Calculated properties

Al(CH3)2 adsorbed on Al-terminated RuAl(100) precovered with 1.9 dmbd per nm² (1.61 nm² cell, dmbd: 2,3-dimethylbutadiene) was studied in optB88-vdW//rev-vdW-DF2 (remark: the same calculation in rev-vdW-DF2 missed its lab check on clean surfaces; the program warned about an electronic state; the clean surface's cell may differ in width), where its adsorption energy difference from the bare surface (positive if weaker) equals -0.18 eV.